V₂TaAsS₆ [Cm]
functional: r2SCAN
remark: doubtful: it includes the strain energy of another functional's geometry
formation enthalpy: -0.82 eV/atom

KScGa₈ [C2/m]
functional: PBEsol
formation enthalpy: -0.21 eV/atom

Ti₃CN [R3̄]
functional: WC
remark: doubtful: it includes the strain energy of another functional's geometry
formation enthalpy: -1.17 eV/atom

HfZrSi₂O₈ [I4̄m2]
functional: PBEsol
formation enthalpy: -3.24 eV/atom

ZnCdSc4Se8 [C2]
functional: PET-MAD-S 1.6 (machine-learned potential)
formation enthalpy: -1.39 eV/atom

GeInSbS₄ [I4̄m2]
functional: RPBE
formation enthalpy: -0.18 eV/atom

GaInAsSb [R3m]
functional: LDA
formation enthalpy: -0.19 eV/atom

CuGaTe₂ (copper gallium telluride) [R3m]
functional: PBE
formation enthalpy: -0.17 eV/atom
observed: CuGaTe2 (I-42d): formation enthalpy = -168.2 kJ/mol, or -0.4358 eV/atom

CoTiAl [F-43m]
functional: PBEsol
formation enthalpy: 0.43 eV/atom

W3ReSe2Te6 [Pm]
functional: r2SCAN+D3(BJ)
formation enthalpy: -0.17 eV/atom

Zn4TeSe3 [P-43m]
functional: PBEsol
formation enthalpy: -0.58 eV/atom

VMoGe4 [Pmc21]
functional: rSCAN
formation enthalpy: -0.13 eV/atom

Cu₂TeSe [P3m1]
functional: LDA
formation enthalpy: -0.04 eV/atom

Ga₂AlNAs₂ [P3m1]
functional: MACE-MPA-0 (machine-learned potential)
formation enthalpy: -0.31 eV/atom

Bi₂TiAlO₆ [Fm3̄m]
functional: PBEsol
formation enthalpy: -2.12 eV/atom

PbGeSb₂TeSe₄ [Cm]
functional: revTPSS
remark: doubtful: it includes the strain energy of another functional's geometry
formation enthalpy: -0.25 eV/atom

Eu₂SnTiO₆ [P4/mmm]
functional: MACE-MPA-0 (machine-learned potential)
formation enthalpy: -2.78 eV/atom

GaInO₃ [R3c]
functional: revTPSS
remark: doubtful: it includes the strain energy of another functional's geometry
formation enthalpy: -1.72 eV/atom

Ge₂Sb₂Te₅ (GST) [Cm]
functional: r2SCAN
formation enthalpy: -0.04 eV/atom
observed: Ge2Sb2Te5 (layered tetradymite-like, P-3m1): formation enthalpy = -96.16 kJ/mol (298 K, silver-saturated, extrapolated from 455-505 K, EMF of galvanic cells)

FeSb2 [Pnnm]
functional: LDA
formation enthalpy: -0.16 eV/atom
observed: formation enthalpy = -15.1 kJ/mol (298 K)

La₃NiSnO₈ [Cmcm]
functional: PBE+U
formation enthalpy: -2.85 eV/atom

hexagonal FeGe [P6/mmm], spins ferromagnetic
functional: PBE
formation enthalpy: -0.13 eV/atom

SnSi5C4Ge2 [P3m1]
functional: PET-OMat-S (machine-learned potential)
formation enthalpy: 0.32 eV/atom

PNbAs₂I₂ [Imm2]
functional: PBE
remark: doubtful: it includes the strain energy of another functional's geometry
formation enthalpy: -0.12 eV/atom